Calculated properties

r2SCAN meta-GGA predicts that InZr3C2 MAX phase has a ΔEf of -0.97 eV atom⁻¹.
DFT (PBEsol) predicts that Zr4NbCN4 (R3m, #160) has a ΔEf of -1.63 eV atom⁻¹.
MACE-MPA-0 (machine-learned potential) gives PdAgCu3 (C2/c, #15) a ΔEf of -0.02 eV atom⁻¹.
PET-OMat-S (machine-learned potential) predicts that BaPt3B (P4mm, #99) has a ΔEf of -0.45 eV atom⁻¹.
DFT-LDA predicts that BeCd3Te3S (R3m, #160) (remark: doubtful: it includes the strain energy of another functional's geometry) has a ΔEf of -0.39 eV atom⁻¹.
DFT-LDA predicts that PdSe6Br2 (P-1, #2) (remark: doubtful: it includes the strain energy of another functional's geometry) has a ΔEf of -0.19 eV atom⁻¹.
vdW-DF-cx predicts that Pd2Pt6Zr (Imm2) (remark: doubtful: it includes the strain energy of another functional's geometry) has a ΔEf of -0.52 eV atom⁻¹.
DFT (PBEsol) predicts that IrNi3SiGe (P-6m2, #187) has a ΔEf of -0.34 eV atom⁻¹.
WC gives AuAg (P4/nmm, #129) (remark: doubtful: it includes the strain energy of another functional's geometry) a ΔEf of -0.01 eV atom⁻¹. Experiment gives Ag0.5Au0.5 (alloy, Fm-3m) a formation enthalpy of -0.95 kcal/mol (solid solution).
DFT (PBEsol) predicts that Ce2Co2TiGeH2 (P4mm) has a ΔEf of -0.40 eV atom⁻¹.
r2SCAN-L gives IrCuO4 (Cmmm, #65) (remark: doubtful: it includes the strain energy of another functional's geometry) a ΔEf of -0.74 eV atom⁻¹.
r2SCAN meta-GGA gives CoRh6Ni (I4/mmm, #139) (remark: doubtful) a ΔEf of 0.04 eV atom⁻¹.
SevenNet-l3i5 (machine-learned potential) predicts that W5Al2C3 (R-3m, #166) has a ΔEf of 0.04 eV atom⁻¹.
PET-OMat-S (machine-learned potential) predicts that HfSn5N8 (R-3m, #166) has a ΔEf of -0.12 eV atom⁻¹.
HSE06 hybrid DFT predicts that La2FeSn (Pnma, #62) (remark: doubtful: it includes the strain energy of another functional's geometry) has a ΔEf of -0.05 eV atom⁻¹.
OFR2 gives MoSi4C5 (R3m) (remark: doubtful: it includes the strain energy of another functional's geometry) a ΔEf of -0.07 eV atom⁻¹.